a-Hf2Si2N2O5, Ag_i, arithmetic mean over sites; HSE06 (remark: this method failed its lab check in oxides; a learned potential made the glass); effective U for charge state 0 0.00 eV
a-La2O3, Cr_La, arithmetic mean over sites; HSE06 (remark: this method failed its lab check; a learned potential made the glass); effective U for charge state +2 0.74 eV; effective U for charge state +1 0.79 eV; effective U for charge state 0 0.89 eV
amorphous InGaZnO4, interstitial Ni, mean over sites; HSE06 (remark: this method failed its lab check; a learned potential made the glass; only 3 of 6 sites gave a value); effective U for charge state +1 0.62 eV
a-HfO2, Mn_Hf, arithmetic mean over sites; HSE06 (remark: this method failed its lab check; a learned potential made the glass); effective U for charge state -1 1.15 eV